Computed values

Calculations on Ge4RuP4 [P1] (under biaxial strain of +1.5% in the (001) plane) with PET-MAD-S 1.6 (machine-learned potential) yield a lowest q = 0 optical phonon frequency ν_opt (minus sign if imaginary) of 128.1 cm-1. With vdW-DF3-opt2, we obtain for Zn2Al [I4/mmm] a lowest q = 0 optical phonon frequency ν_opt (minus sign if imaginary) of 105.5 cm-1. Calculations on PdIn [Pm-3m] (under biaxial strain of +1% in the (111) plane) with LDA yield a lowest q = 0 optical phonon frequency ν_opt (minus sign if imaginary) of 139.7 cm-1. With PBEsol, we obtain for ordered SrS0.25Se0.75 [P4/mmm] a lowest q = 0 optical phonon frequency ν_opt (minus sign if imaginary) of 50.02 cm-1, an average electronic part of the relative permittivity of 5.258, a long-wavelength refractive index n∞ averaged over polarisation directions of 2.293 and a linear birefringence (e-ray index minus o-ray index) of -0.002.